DFT results

## ordered In$_{0.5}$GaAl$_{0.5}$O$_3$ (R3), ordered R3 structure with 100% unlike-atom pairs
DFT-PBEsol results
ΔE relative to the R3 ordered structure (54% unlike pairs): 3.923 meV atom⁻¹

## ScInGa$_2$O$_6$ (R3), ordered R3 structure with 50% unlike-atom pairs
DFT-PBEsol results
ΔE relative to the R3 ordered structure (54% unlike pairs): -1.345 meV atom⁻¹